Relaxed structures from a DFT study of the aqueous oxidation of the Si-Ge bond of SiH2(GeH3)-GeH3 (a cluster model of SiGe) by H2O2; 4 further explicit waters

They can include metastable forms and fragments. Learned potentials proposed many of the starting structures.

The reactants' complex (2 Ge, 18 H, 6 O and 1 Si atoms, singlet), relaxed in B3LYP-D4 in a continuum of water:
27
pbc="F F F"
Ge 1.284 2.512 -1.668
Si -0.27 0.713 -1.914
Ge 0.887 -1.293 -2.505
O 0.173 -2.013 1.998
O -0.195 -2.718 0.794
O -2.693 -1.693 0.393
O -1.721 -0.012 2.4
O 0.249 1.899 1.944
O 1.94 -0.157 1.286
H 1.748 3.024 -3.047
H 0.654 3.695 -0.9
H 2.53 2.048 -0.887
H -1.262 1.048 -2.971
H -1.01 0.517 -0.642
H 2.04 -1.56 -1.517
H -0.046 -2.521 -2.509
H 1.497 -1.15 -3.916
H -1.096 -2.348 0.589
H -2.802 -1.25 -0.462
H -0.022 2.525 1.257
H -2.581 -0.965 1.044
H -2.148 -0.005 3.27
H -1.078 -0.759 2.423
H -0.539 1.329 2.103
H 0.868 -1.364 1.676
H 2.197 -0.164 0.351
H 1.395 0.66 1.41

The products' complex (2 Ge, 18 H, 6 O and 1 Si atoms, singlet), relaxed in B3LYP-D4 in a continuum of water:
27
pbc="F F F"
Ge -1.737 0.842 2.765
Si 0.156 -0.607 2.614
Ge 2.049 -1.618 0.281
O -1.542 -0.901 -0.819
O 0.637 -0.69 1.025
O 0.646 1.829 -0.367
O 1.693 0.907 -2.752
O -2.026 1.841 -0.939
O -0.169 -1.054 -3.177
H -2.932 0.288 1.965
H -2.165 0.973 4.242
H -1.404 2.249 2.232
H -0.183 -1.968 3.11
H 1.273 -0.091 3.452
H 1.429 -2.412 -0.87
H 2.601 -2.503 1.408
H 3.037 -0.542 -0.181
H -0.815 -0.879 -0.162
H -0.68 -1.056 -2.325
H -2.495 2.148 -0.148
H 1.054 1.55 -1.222
H 0.653 1.01 0.17
H 2.537 0.477 -2.547
H -1.064 1.947 -0.721
H -1.842 0.037 -0.861
H 1.066 0.161 -2.937
H 0.225 -1.938 -3.235

An intermediate (2 Ge, 18 H, 6 O and 1 Si atoms, singlet), relaxed in B3LYP-D4 in a continuum of water:
27
pbc="F F F"
Ge 0.292 0.29 2.904
Si 1.533 -1.083 1.366
Ge 3.166 -0.021 -0.026
O 0.179 -1.321 -1.19
O 0.055 -0.594 0.065
O -2.551 1.234 -1.376
O -2.579 -0.494 0.504
O -0.201 1.963 -0.677
O -1.731 -0.546 -3.029
H -0.394 -0.585 3.986
H -0.809 1.218 2.339
H 1.286 1.2 3.671
H 1.151 -2.493 1.043
H 2.569 -1.459 2.453
H 2.634 0.655 -1.314
H 3.905 1.084 0.773
H 4.276 -1.007 -0.479
H 0.072 -2.251 -0.916
H -1.279 -0.214 -3.82
H -1.644 1.669 -1.146
H -2.311 0.589 -2.139
H -2.703 0.595 -0.578
H -2.733 -0.137 1.392
H 0.018 1.027 -0.4
H 0.396 2.161 -1.415
H -1.586 -0.609 0.437
H -1.013 -0.869 -2.429
